First-principles data

Compound	Space group	System	Method	Remark	Result	lab value
(11-20) hexagonal tantalum diboride surface	-	film 9.3 angstroms in thickness	PBEsol	-	surface energy 2.67 J/m2	-
Ca2MnI6	-	Co substituting for Mn in a sheet, 1 in 4	r2SCAN	-	IP 6.52 eV	-
TiTaCo5Pt	Pmm2, orthorhombic	Nb substitutional on Ta, 1-in-4 replacement	optB88-vdW	-	density of states within about 0.4 eV of the Fermi energy 1.040 states/eV per atom	-
MgZnO2	P3m1	-	PBEsol	-	calculated electronic band gap 1.70 eV	Mg0.5Zn0.5O (alloy): band gap 4.5 eV (film)
InGaS2	P63mc	-	rev-vdW-DF2	-	atomic volume 24.2 A^3/atom	-
KNaRu2O6	C2/c, monoclinic	-	PBEsol+DMFT	not the ground state	largest paramagnetic-state d-shell local moment at long times 0.709 μ_B; largest instantaneous d-shell magnetic moment 1.578 μ_B	-
BaNi4O8	R-3m, rhombohedral	W substitutional on Ni (site 1 of 2), doped with 25% tungsten	PBEsol+U	-	density of states within about 0.4 eV of the Fermi energy 0.231 states/eV per atom; spin polarization around the Fermi energy 99.91 %; total spin moment m_s of the cell 4 μ_B; maximum atom-resolved spin moment 1.335 μ_B	-
CaZrIr2	P4/mmm, tetragonal	-	LDA	-	density of states within about 0.2 eV of the Fermi energy 0.343 states/eV per atom; Fermi-surface average of v_F 6.897 10⁵ m/s	-